[HSE06] 4H-silicon carbide, Hg on the Si site, lowest-energy configuration for each charge state (remark: not checked against measurements): P_min (q = -2, EF at VBM), lowest principal value of the elastic dipole tensor Pij (P > 0 for expansion) = 14.7 eV, second-largest principal value of the elastic dipole tensor Pij at q = -2 with the Fermi level at the valence band edge (positive sign for expansion) = 14.7 eV, largest principal value of the elastic dipole tensor in charge state -2 with the Fermi level at the VBM (positive for lattice expansion) = 23.4 eV
[DD-r2SCAN] HfO2 in Pca21, C on O's site next to interstitial H, in its lowest form at each charge (remark: not checked against measurements): P_min (q = -3, EF at VBM), lowest principal value of the elastic dipole tensor Pij (P > 0 for expansion) = 8.4 eV, second-largest principal value of the elastic dipole tensor Pij at q = -3 with the Fermi level at the valence band edge (positive sign for expansion) = 18.9 eV, largest principal value of the elastic dipole tensor in charge state -3 with the Fermi level at the VBM (positive for lattice expansion) = 27.2 eV